First-principles data

orthorhombic LaPdSn4 (Cmcm) | r2SCAN | Bader volume averaged over La sites: 24.2 Å3 | Bader volume averaged over Pd sites: 21.4 Å3 | Bader volume averaged over Sn sites: 27.3 Å3
NbNiIrGa (I-4m2) | r2SCAN | Ga 4s orbital occupancy per atom: 1.1 | barycentre of the filled part of the Ga 4s band referenced to the Fermi energy: -7.99 eV | Ga 4p orbital occupancy per atom: 2.5 | barycentre of the filled part of the Ga 4p band referenced to the Fermi energy: -4.11 eV
wurtzite-derived Mg2SbN3 (Cmc21) | r2SCAN | mean atoms-in-molecules (AIM) charge on Mg: 1.70 e | mean atoms-in-molecules (AIM) charge on Sb: 2.31 e | mean atoms-in-molecules (AIM) charge on N: -1.91 e
hexagonal Mg5In4 (P63/mcm) | r2SCAN | mean atoms-in-molecules (AIM) charge on Mg: 1.40 e | mean atoms-in-molecules (AIM) charge on In: -1.74 e
trigonal NaBaVF6 (P312) | HSE06 | calculated minimum direct band gap: 3.75 eV
monoclinic CaCoPoO5 (C2/c) | r2SCAN+U | energy above hull (E_hull): 106 meV/atom | density ρ: 5.74 g/cc | ΔE_f with SOC: -1.520 eV/atom
tetragonal Ba2Pd4GeBi3 (P-4m2) | r2SCAN+rVV10 | imaginary part of the dielectric constant due to interband transitions at 0.5 eV: 69 | imaginary part of the dielectric constant due to interband transitions at 0.75 eV: 36 | imaginary part of the dielectric constant due to interband transitions at 1 eV: 25 | imaginary part of the dielectric constant due to interband transitions at 1.25 eV: 21 | imaginary part of the dielectric constant due to interband transitions at 1.5 eV: 14 | imaginary part of the dielectric constant due to interband transitions at 2 eV: 7.4
Y2RhIrB2N2 (P-4m2) | r2SCAN | imaginary part of the dielectric constant due to interband transitions at 0.5 eV: 11 | imaginary part of the dielectric constant due to interband transitions at 0.75 eV: 19 | imaginary part of the dielectric constant due to interband transitions at 1 eV: 40 | imaginary part of the dielectric constant due to interband transitions at 1.25 eV: 19 | imaginary part of the dielectric constant due to interband transitions at 1.5 eV: 10 | imaginary part of the dielectric constant due to interband transitions at 2 eV: 10
monoclinic K2CoCl4 (P21/c) | r2SCAN+U+rVV10 | mean atoms-in-molecules (AIM) charge on K: 0.87 e | mean atoms-in-molecules (AIM) charge on Co: 1.22 e | mean atoms-in-molecules (AIM) charge on Cl: -0.74 e
orthorhombic MoNiPt (Imm2) | r2SCAN | compression modulus: 277 GPa
trigonal Ba3NiGe2O8 (P-3m1) | r2SCAN+U | electron effective mass m_n* (density of states): 9.5 m_0 | N_c at 300 K: 7.3e+20 cm⁻³ | energy offset of the next same-spin conduction band: 0.07 eV | effective mass of holes: 5.2 m_0 | density of states effective mass of holes: 10 m_0 | N_v at 300 K: 8.2e+20 cm⁻³
atacamite-type Cd2(OH)3Cl | r2SCAN | electric field gradient V_zz at Cl: 2.02 ×10²¹ V/m² | asymmetry parameter of the electric field gradient at Cl: 0.41 | absolute value of eQV_zz/h at the chlorine nucleus: 4.00 MHz | highest Cl NQR frequency: 2.05 MHz